Simulation summary

Task: estimate the PET-MAD-S 1.6 (machine-learned potential) result for Sr2Sn [Fm-3m].
Answer: lowest optical phonon frequency at Γ (imaginary shown as negative) 104.6 cm-1

Task: estimate the rVV10 result for NbSSe3W [P3m1] (at 4 GPa).
Answer: lowest optical phonon frequency at Γ (imaginary shown as negative) 29.33 cm-1

Task: estimate the SevenNet-l3i5 (machine-learned potential) result for CrO6Sn2Zn [R3].
Answer: lowest optical phonon frequency at Γ (imaginary shown as negative) -30.59 cm-1

Q: What does PBEsol give for Ca2CdAsSb [Cmc21]?
A: The lowest optical phonon frequency at Γ (imaginary shown as negative) is 52.56 cm-1.

Task: estimate the r²SCAN result for Ca2PbSb2 [Immm].
Answer: lowest optical phonon frequency at Γ (imaginary shown as negative) 60.34 cm-1

Q: What does PBEsol give for As2CaCu2 [P-3m1]?
A: The lowest optical phonon frequency at Γ (imaginary shown as negative) is 81.83 cm-1, the ab-plane electron-phonon resistivity at room temperature is 19.66 micro-ohm cm, the c-axis electron-phonon resistivity at room temperature is 48.53 micro-ohm cm, the λe-ph is 0.395 and the 300 K electron mean free path is 6.258 nm.

Q: What does PBEsol give for Al7As4Sb3 [R3m]?
A: The lowest optical phonon frequency at Γ (imaginary shown as negative) is 32.35 cm-1.

Q: What does r²SCAN give for RhSn2 [Fm-3m] (+1% equibiaxial strain in (001))?
A: The lowest optical phonon frequency at Γ (imaginary shown as negative) is 133.9 cm-1.

Task: estimate the PBEsol result for Co2RuV [P4/mmm].
Answer: lowest optical phonon frequency at Γ (imaginary shown as negative) 176.5 cm-1

Q: What does PET-OMAD-S (machine-learned potential) give for 4H-elemental silver (+2% equibiaxial strain in (0001))?
A: The lowest optical phonon frequency at Γ (imaginary shown as negative) is 63.46 cm-1.

Task: estimate the PET-OMat-S (machine-learned potential) result for LaTi2In3 [P4/mmm].
Answer: lowest optical phonon frequency at Γ (imaginary shown as negative) 69.89 cm-1

Q: What does PBEsol give for CdGeIn2N4 [I-42m]?
A: The lowest optical phonon frequency at Γ (imaginary shown as negative) is 112.5 cm-1, the mean κ_lat (T = 300 K) is 35.39 W/m-K, the phonon thermal conductivity perpendicular to the c-axis at room temperature is 36.77 W/m-K, the c-axis lattice thermal conductivity at room temperature is 32.61 W/m-K and the average κL at room temperature (isotopically pure) is 37.37 W/m-K.

Task: estimate the PBEsol result for Ni2PtMn [P4/mmm].
Answer: lowest optical phonon frequency at Γ (imaginary shown as negative) 161.9 cm-1

Task: estimate the PET-OMat-S (machine-learned potential) result for Ga2NbRh3 [P4/mmm].
Answer: lowest optical phonon frequency at Γ (imaginary shown as negative) 89.37 cm-1

Q: What does PET-MAD-S 1.6 (machine-learned potential) give for Cd2RaSb2 [P-3m1] (at 2 GPa)?
A: The lowest optical phonon frequency at Γ (imaginary shown as negative) is 47.90 cm-1.

Task: estimate the r²SCAN result for S2Sn3Te [P-3m1].
Answer: lowest optical phonon frequency at Γ (imaginary shown as negative) -79.90 cm-1